{"formula": "In₂Al₃P₃Sb₂(112̄0) surface", "sg": "R3m, no. 160", "case": "t_film = 6.2 Å", "xc": "HSE06", "E_vac − E_VBM [eV]": 5.39}
{"formula": "Fe₄Zn₃ intermetallic", "case": "thin film exposing the (001) face, ~10 Å thick ({100} of the parent cubic lattice)", "xc": "WC", "net magnetic moment μ [μB per atom]": 1.02}